First-principles data

Calculations on the reaction O-H* + MoO2Cl2 → O-MoO2Cl* + HCl at a full inhibitor layer of bis(dimethylamino)dimethylsilane (bound by SiMe2(NMe2)2 + H* → SiC4H12N* + C2H7N; 1.7 per nm²) on amorphous HfO2 surface with an OH density of 6.7 nm⁻² (1.19 nm² cell) with rev-vdW-DF2//r²SCAN+rVV10 (remark: not checked against measurements; a structure isn't fully relaxed; from a constrained structure, not a true saddle; one patch of a glass that a learned potential made) yield an apparent activation energy relative to the separated reactants of -0.62 eV, an activation barrier from the adsorbed state of 0.74 eV and a transition-state energy difference between the inhibited and uninhibited surfaces (inhibited − uninhibited, each at its best site) of 0.18 eV.